Calculated properties

Formula, Symmetry, System, Functional, Isotropic elastic dipole in charge state -1 with the Fermi level at the VBM (positive for lattice expansion) [eV]
diamond cubic Si, Fd-3m, "Ta on Si's site, in its lowest form at each charge", HSE06, 6.0